First-principles data

- CsBiGeTe3 (P21/m): r2SCAN+rVV10 shifted to the HSE06 gap refractive index at long wavelengths 3.36, electronic permittivity 11.3, refractive index at 589 nm 3.74, birefringence at long wavelengths 0.748, birefringence at 589 nm 0.802, onset of direct absorption at 1 per μm 1.47 eV
- Ag1 Cu1 F6 Na1 (P42nm, #102): r2SCAN shifted to the HSE06 gap refractive index at long wavelengths 1.92, electronic permittivity 3.68, refractive index at 589 nm 2.19, birefringence at long wavelengths 0.012, birefringence at 589 nm 0.038, onset of direct absorption at 1 per μm 2.28 eV
- Br6 Fr2 Rb1 Y1 (Fm-3m, #225): r2SCAN+rVV10 shifted to the HSE06 gap refractive index at long wavelengths 1.71, electronic permittivity 2.93, refractive index at 589 nm 1.74, Abbe number 32, onset of direct absorption at 1 per μm 5.50 eV, calculated onset above band gap 0.23 eV
- RbBeP (C2/m): r2SCAN+rVV10 shifted to the HSE06 gap refractive index at long wavelengths 2.32, electronic permittivity 5.37, refractive index at 589 nm 2.53, birefringence at long wavelengths 0.429, birefringence at 589 nm 0.621, Abbe number 7.0
- Au1 Cl5 S1 (P21/c, #14): r2SCAN+rVV10 shifted to the HSE06 gap refractive index at long wavelengths 2.14, electronic permittivity 4.58, refractive index at 589 nm 2.30, birefringence at long wavelengths 0.318, birefringence at 589 nm 0.460, Abbe number 7.5
- Ag1 Se2 Sr1 Te1 Y1 (Cmcm, #63): r2SCAN+rVV10 shifted to the HSE06 gap refractive index at long wavelengths 2.63, electronic permittivity 6.90, refractive index at 589 nm 2.87, birefringence at long wavelengths 0.039, birefringence at 589 nm 0.065, onset of direct absorption at 1 per μm 2.69 eV
- Tl2AgGdI6 (P-3): r2SCAN+rVV10 shifted to the HSE06 gap refractive index at long wavelengths 2.16, electronic permittivity 4.67, refractive index at 589 nm 2.25, birefringence at long wavelengths 0.041, birefringence at 589 nm 0.053, Abbe number 17
- Am1 F6 Fr2 Rb1 (R-3m, #166): r2SCAN shifted to the HSE06 gap refractive index at long wavelengths 1.48, electronic permittivity 2.20, refractive index at 589 nm 1.49, birefringence at long wavelengths 0.006, birefringence at 589 nm 0.006, Abbe number 89
- Ac1 O6 Ra2 Ru1 (C2/m, #12): r2SCAN shifted to the HSE06 gap refractive index at long wavelengths 2.22, electronic permittivity 4.92, refractive index at 589 nm 2.33, birefringence at long wavelengths 0.020, birefringence at 589 nm 0.038, onset of direct absorption at 1 per μm 3.02 eV
- K2 O7 Si2 Sn2 (P-3m1, #164): r2SCAN shifted to the HSE06 gap refractive index at long wavelengths 1.89, electronic permittivity 3.56, refractive index at 589 nm 1.96, birefringence at long wavelengths 0.146, birefringence at 589 nm 0.202, Abbe number 15
- Ca1 Mo1 O6 Sb1 (C2/c, #15): r2SCAN+U shifted to the HSE06 gap refractive index at long wavelengths 2.09, electronic permittivity 4.36, refractive index at 589 nm 2.21, birefringence at long wavelengths 0.204, birefringence at 589 nm 0.302, onset of direct absorption at 1 per μm 2.41 eV
- Sr2ScTaO6 (P21/c): r2SCAN shifted to the HSE06 gap refractive index at long wavelengths 2.00, electronic permittivity 4.00, refractive index at 589 nm 2.04, birefringence at long wavelengths 0.009, birefringence at 589 nm 0.010, Abbe number 36
- K2PI5 (I4mm): r2SCAN+rVV10 shifted to the HSE06 gap refractive index at long wavelengths 2.28, electronic permittivity 5.18, refractive index at 589 nm 2.62, birefringence at long wavelengths 0.393, birefringence at 589 nm 0.673, onset of direct absorption at 1 per μm 2.56 eV
- ZnBrF (P21/c): r2SCAN+rVV10 shifted to the HSE06 gap refractive index at long wavelengths 1.66, electronic permittivity 2.75, refractive index at 589 nm 1.68, birefringence at long wavelengths 0.145, birefringence at 589 nm 0.157, Abbe number 37
- dibasic lead sulfate (Pb3O2(SO4)) (P21/m, #11): r2SCAN+rVV10 shifted to the HSE06 gap refractive index at long wavelengths 2.10, electronic permittivity 4.40, refractive index at 589 nm 2.17, birefringence at long wavelengths 0.094, birefringence at 589 nm 0.110, Abbe number 22
- Na3FeO3 (P21/c): r2SCAN+U shifted to the HSE06 gap refractive index at long wavelengths 1.74, electronic permittivity 3.03, refractive index at 589 nm 1.79, birefringence at long wavelengths 0.050, birefringence at 589 nm 0.054, Abbe number 19